DFT results

formula; space group; system; functional; defect formation energy [eV]
VMo7; #166; neutral vanadium monovacancy, 32-atom cell, V-rich growth conditions; DFT-r2SCAN; 3.77